Computed values

solid Ni(C4H10O2PS2)2 (C4H10O2PS2 has SMILES CCOP(=S)([S-])OCC), molecular solid, space group: P21/c, formula units per primitive cell: 2 by r2SCAN+rVV10//rev-vdW-DF2 (remark: the same calculation in rev-vdW-DF2 missed its lab check on differences between like compounds) -> magnitude of the static lattice energy (vibrations neglected) 162.3 kJ/mol, Δ_subH at 298 K 159.0 kJ/mol